Relaxed structures from a DFT study of W substituting for Al at the Σ3 (111)[1-10] symmetric tilt grain boundary in CsCl-type NiAl

They can include metastable forms and reference structures, such as a clean host or a free molecule. Learned potentials proposed many of the starting structures, and made any amorphous part.

A bicrystal and its third vector (Al63Ni64W), relaxed in r2SCAN:
128
Lattice="8.0999 0 0 4.05 7.0148 0 0 0 27.1564" pbc="T T T"
Al 1.015 0.586 0
Al 5.065 0.585 0
Al 3.039 4.094 0
Al 7.091 4.094 0
Ni 5.065 2.925 1.18
Ni 9.115 2.924 1.181
Ni 7.09 6.432 1.181
Ni 11.14 6.432 1.181
Al 3.039 1.755 1.755
Al 7.091 1.755 1.756
Al 5.065 5.264 1.756
Al 9.115 5.263 1.76
Ni 1.015 0.586 2.589
Ni 5.065 0.587 2.577
Ni 3.041 4.093 2.577
Ni 7.089 4.093 2.577
Al 5.066 2.925 3.52
Al 9.116 2.927 3.526
Al 7.093 6.432 3.526
Al 11.14 6.432 3.526
Ni 3.045 1.758 4.286
Ni 7.09 1.758 4.287
Ni 5.067 5.261 4.287
Ni 9.117 5.264 4.293
Al 1.017 0.588 5.113
Al 5.067 0.585 5.111
Al 3.039 4.096 5.111
Al 7.094 4.096 5.111
Ni 5.068 2.926 5.964
Ni 9.117 2.928 5.983
Ni 7.094 6.433 5.982
Ni 11.141 6.433 5.983
Al 3.042 1.757 6.774
Al 7.092 1.757 6.774
Al 5.067 5.264 6.774
Al 9.117 5.264 6.788
Ni 1.017 0.588 7.585
Ni 5.067 0.59 7.586
Ni 3.044 4.094 7.587
Ni 7.09 4.094 7.587
Al 5.067 2.926 8.441
Al 9.118 2.928 8.454
Al 7.094 6.433 8.454
Al 11.142 6.433 8.454
Ni 3.039 1.755 9.251
Ni 7.096 1.756 9.251
Ni 5.068 5.268 9.251
Ni 9.118 5.265 9.304
Al 1.018 0.588 10.044
Al 5.068 0.595 10.044
Al 3.049 4.093 10.044
Al 7.088 4.093 10.044
Ni 5.069 2.928 10.978
Ni 9.119 2.945 10.989
Ni 7.11 6.426 10.989
Ni 11.129 6.426 10.989
Al 3.039 1.755 11.791
Al 7.1 1.755 11.79
Al 5.07 5.272 11.79
Al 9.119 5.266 11.834
Ni 1.02 0.589 12.382
Ni 5.07 0.64 12.403
Ni 3.088 4.072 12.403
Ni 7.051 4.071 12.403
W 5.07 2.928 13.578
Al 9.119 2.905 13.578
Al 7.075 6.446 13.578
Al 11.164 6.447 13.578
Ni 1.019 0.59 14.774
Ni 5.069 0.641 14.753
Ni 3.089 4.072 14.753
Ni 7.051 4.072 14.753
Al 9.119 5.266 15.322
Al 3.039 1.756 15.366
Al 7.099 1.756 15.366
Al 5.069 5.272 15.366
Ni 5.069 2.928 16.178
Ni 9.119 2.945 16.167
Ni 7.11 6.426 16.167
Ni 11.129 6.427 16.167
Al 1.018 0.589 17.112
Al 5.068 0.595 17.113
Al 3.049 4.093 17.113
Al 7.088 4.093 17.113
Ni 3.039 1.756 17.905
Ni 7.096 1.756 17.905
Ni 5.067 5.269 17.905
Ni 9.118 5.265 17.852
Al 5.067 2.927 18.715
Al 9.117 2.928 18.702
Al 7.094 6.433 18.702
Al 11.141 6.434 18.702
Ni 1.017 0.588 19.571
Ni 5.067 0.59 19.57
Ni 3.043 4.095 19.569
Ni 7.09 4.095 19.569
Al 3.042 1.758 20.382
Al 7.092 1.757 20.382
Al 5.067 5.265 20.382
Al 9.117 5.265 20.368
Ni 5.067 2.927 21.192
Ni 9.117 2.928 21.174
Ni 7.094 6.433 21.174
Ni 11.141 6.434 21.173
Al 1.017 0.588 22.043
Al 5.067 0.585 22.045
Al 3.039 4.097 22.045
Al 7.094 4.097 22.045
Ni 3.044 1.759 22.87
Ni 7.089 1.758 22.869
Ni 5.067 5.262 22.869
Ni 9.116 5.265 22.863
Al 5.066 2.926 23.636
Al 9.116 2.927 23.631
Al 7.092 6.432 23.631
Al 11.14 6.432 23.631
Ni 1.015 0.586 24.567
Ni 5.065 0.587 24.579
Ni 3.041 4.094 24.579
Ni 7.089 4.094 24.579
Al 3.039 1.755 25.401
Al 7.091 1.755 25.401
Al 5.065 5.264 25.401
Al 9.115 5.263 25.397
Ni 5.065 2.925 25.977
Ni 9.115 2.924 25.975
Ni 7.09 6.432 25.975
Ni 11.14 6.432 25.975

A bicrystal and its third vector (Al31Ni32W), relaxed in r2SCAN:
64
Lattice="4.05 0 -0.0001 0 7.0148 0 -0.0005 0.0001 27.1807" pbc="T T T"
Al 1.015 0.584 0
Al 3.04 4.099 0
Ni 1.015 2.925 1.181
Ni 3.04 6.432 1.182
Al 3.04 1.754 1.752
Al 1.015 5.266 1.763
Ni 1.015 0.59 2.588
Ni 3.04 4.094 2.577
Al 1.015 2.928 3.524
Al 3.04 6.431 3.528
Ni 3.04 1.759 4.281
Ni 1.015 5.261 4.295
Al 1.015 0.585 5.114
Al 3.04 4.096 5.112
Ni 1.015 2.927 5.973
Ni 3.04 6.431 5.99
Al 3.04 1.756 6.767
Al 1.015 5.263 6.785
Ni 1.015 0.587 7.588
Ni 3.04 4.09 7.587
Al 1.015 2.928 8.448
Al 3.04 6.43 8.46
Ni 3.04 1.754 9.231
Ni 1.015 5.269 9.285
Al 3.04 4.09 10.049
Al 1.015 0.591 10.052
Ni 1.015 2.935 10.982
Ni 3.04 6.418 10.998
Al 3.04 1.753 11.782
Al 1.015 5.264 11.827
Ni 1.015 0.645 12.407
Ni 3.04 4.038 12.422
W 1.016 2.926 13.591
Al 3.04 6.461 13.591
Ni 1.015 0.645 14.774
Ni 3.04 4.039 14.759
Al 3.04 1.753 15.399
Al 1.015 5.263 15.355
Ni 1.015 2.935 16.199
Ni 3.04 6.418 16.184
Al 1.015 0.591 17.13
Al 3.04 4.09 17.133
Ni 1.015 5.27 17.897
Ni 3.04 1.754 17.951
Al 1.015 2.928 18.733
Al 3.04 6.431 18.721
Ni 1.014 0.587 19.594
Ni 3.039 4.09 19.594
Al 3.039 1.756 20.415
Al 1.014 5.263 20.397
Ni 1.014 2.927 21.208
Ni 3.039 6.431 21.192
Al 1.014 0.586 22.068
Al 3.039 4.097 22.069
Ni 3.039 1.759 22.901
Ni 1.014 5.262 22.887
Al 1.014 2.929 23.657
Al 3.039 6.431 23.653
Ni 1.014 0.59 24.593
Ni 3.039 4.094 24.605
Al 3.039 1.755 25.429
Al 1.014 5.266 25.419
Ni 1.014 2.926 26.001
Ni 3.039 6.432 25.999

A bicrystal and its third vector (Al15Ni16W), relaxed in r2SCAN:
{"group": "Pm", "cell": {"a": 4.05, "b": 27.224, "c": 4.05, "beta": 120.0}, "sites": [["Al", "1a", 0.8333, 0, 0.1679], ["Al", "2c", 0.1665, 0.3108, 0.8347], ["Al", "2c", 0.1665, 0.1296, 0.8346], ["Al", "2c", 0.4997, 0.435, 0.5015], ["Al", "2c", 0.4998, 0.249, 0.5013], ["Al", "2c", 0.5, 0.0645, 0.5013], ["Al", "2c", 0.8331, 0.3697, 0.1681], ["Al", "2c", 0.8332, 0.188, 0.1679], ["Ni", "2c", 0.1663, 0.4038, 0.8348], ["Ni", "2c", 0.1665, 0.2199, 0.8346], ["Ni", "2c", 0.1666, 0.0434, 0.8346], ["Ni", "2c", 0.4998, 0.3398, 0.5014], ["Ni", "2c", 0.4998, 0.1575, 0.5012], ["Ni", "2c", 0.8331, 0.457, 0.1682], ["Ni", "2c", 0.8332, 0.2789, 0.168], ["Ni", "2c", 0.8333, 0.095, 0.1679], ["W", "1b", 0.1664, 0.5, 0.8349]]}
